Simulation summary

Formula  Case  Functional  Remark  Result
ZnO(10-10) (wurtzite), fluorinated, 11.9 F per square nanometre  surface Zn atom (bonded to 2 F and O, and to Cl of the adsorbate; 1.3 Å below the adsorbate-free surface's top heavy atom) beside reacted HCl (split into Cl (on Zn) and H (on O)), adsorbed at an areal density of 0.75/nm²  PBEsol ΔSCF on r2SCAN+rVV10 geometries  its lab check passed, but had no case like this; the surface is metastable, as it has a lower form; other products may be lower  Zn 2p3/2 core-level shift with respect to the substrate line 0.89 eV
bare Si0.5Ge0.5(100) slab with surface dimers buckled in a p(2 × 2) pattern  Zn atom (in C2H5Zn; bonded to C, and to Ge of the surface) of reacted ZnEt2 (split into C2H5Zn (on Ge) and C2H5 (on Si)), adsorbed at an areal density of 0.82/nm²  PBEsol ΔSCF on r2SCAN+rVV10 geometries  not checked against measurements; one random arrangement of the alloy; other products may be lower  ΔEB(Zn 2p3/2) relative to Zn bonded to 2 C in gas-phase DEZ -1.06 eV